Al2GaP2As (I4mm, tetragonal); DFT-PBEsol; formation enthalpy -0.22 eV atom⁻¹